Computed values

When tetragonal AlKSiO₄ (space group I4̄, No. 82) ((001)-plane biaxial strain: -1.5%) is calculated with DFT-PBEsol, the CBM effective mass is 0.50 mₑ.
We ran SOGGA11 on M-type TaLuO₄ (space group C2/c, No. 15) ((001)-plane biaxial strain: -1%) and found that its CBM effective mass is 1.62 mₑ.
When Sc2O3 (space group Pbca) (+1.2% biaxial strain in the (100) plane) is calculated with DFT-HSE06, the CBM effective mass is 2.36 mₑ.
When monoclinic TaBiPb₂O₆ (space group C2/m, No. 12) ((100) in-plane biaxial strain of -3%, no out-of-plane cell relaxation) is calculated with rev-vdW-DF2, the CBM effective mass is 0.45 mₑ.
We ran DFT-PBEsol on rhombohedral PbZrMg₂O₆ (space group R3, No. 146) ((0001)-plane biaxial strain: +3%) and found that its CBM effective mass is 0.47 mₑ.
When orthorhombic Ga₂CaSe₂Te₂ (space group Cccm, No. 66) ((001) in-plane biaxial strain of +3.6%, no out-of-plane cell relaxation) is calculated with DFT-PBEsol, the CBM effective mass is 0.35 mₑ.
We ran vdW-DF2 on triclinic C₁₀H₁₀F₂CdN₆O₂ (space group P1̄, No. 2) (remark: doubtful) and found that its CBM effective mass is 3.45 mₑ.
When monoclinic C₄H₁₀N₄O₂ (space group P2₁/c, No. 14) is calculated with r2SCAN+D3(BJ), the CBM effective mass is 2.67 mₑ.
We ran DFT-r2SCAN on monoclinic C₅FeO₅ (space group C2/c, No. 15) and found that its CBM effective mass is 3.73 mₑ.
We ran MS-B86bl on C4H7BrINTe2 (space group Cc) (remark: doubtful: the result may owe much to the strain of another method's geometry) and found that its CBM effective mass is 4.92 mₑ.
When orthorhombic Au₄RbFr₃ (space group Pmmm, No. 47) is calculated with DFT-HSE06, the CBM effective mass is 0.24 mₑ.
We ran rVV10 on orthorhombic CH₃BrClF (space group Pnma, No. 62) (remark: doubtful) and found that its CBM effective mass is 2.19 mₑ.
We ran DFT-HSE06 on rhombohedral CdS (space group R3m, No. 160) (under an applied pressure of 1.5 GPa) and found that its CBM effective mass is 0.17 mₑ. When CdS (P63mc) at ambient pressure is measured, the electron mass is 0.2 m_e (at Γ).
When monoclinic C₆H₃F₃ (space group C2/c, No. 15) (under an applied pressure of 6 GPa) is calculated with r2SCAN+D3(BJ), the CBM effective mass is 2.86 mₑ.
We ran DFT-PBEsol on post-aragonite CaCO₃ (space group Pmmn, No. 59) (under an applied pressure of 2 GPa) (remark: doubtful) and found that its CBM effective mass is 1.83 mₑ.
We ran DFT-PBEsol on rhombohedral SnCdK₂I₆ (space group R3, No. 146) ((0001)-plane biaxial strain: -2%) and found that its CBM effective mass is 0.35 mₑ.